| crystal | space group | functional | calculated VBM–CBM gap [eV] |
|---|---|---|---|
| Si4TeSe3 | Pmn21 | HSE06 | 0.35 |